Formula  Case  Theory  Bond length from Cu to the ligand's sulfuryl O [Å]  Shortest bond length from Cu to water [Å]  Longest bond length from Cu to water [Å]
Cu(HSO$_4$)(H$_2$O)$_5$⁺ (aq)  octahedral, doublet, ligand bound by 1 sulfuryl O, protonated at sulfuryl O; ligand, in any protonation state: sulfate  B3LYP-D4/C-PCM with no outer waters  2.013  2.005  2.454